LiAgCdAl2S5 (061) surface (C222, #21) | r2SCAN+rVV10 | E_surf 0.69 J/m²
ScHf5Pd16Si7 (100) surface (P4/mmm, #123) | DFT (r2SCAN) | E_surf 1.68 J/m²
Ta11W5Bi (P4/nmm, #129) | r2SCAN+rVV10 | crystallographic density Dx 17.02 g/cc | decomposition energy ΔEd (compound minus competing phases) 27 meV/atom | cohesive energy 8.06 eV per atom | Fermi-level density of states 0.89 per eV per atom
Cr2SiB2 (P-4m2, #115) | DFT (r2SCAN) | maximum on-site magnetic moment 0.81 μ_B | magnetisation μ0M 0.00 T | abs((N_↑ − N_↓)/(N_↑ + N_↓)) at EF 0.00 % | energy advantage of parallel spin alignment over the best alternative arrangement -13.8 meV per magnetic atom
CsAgZrTe2S (P21/m), elements: metals | r2SCAN+rVV10 (remark: another defect is cheaper) | E_form of the lowest-energy stoichiometric antisite pair 1.90 eV
WNiB (11-2) surface (C2/m, #12), treated as non-magnetic | DFT (r2SCAN) | E_surf 3.00 J/m²
LiPt2Be (210) surface (Fm-3m, #225) | DFT (r2SCAN) | vacuum work function 3.97 eV
K2CdO2 (Pbcn, #60) | r2SCAN+rVV10 | crystallographic density Dx 3.95 g/cc | decomposition energy ΔEd (compound minus competing phases) -20 meV/atom | cohesive energy 3.11 eV per atom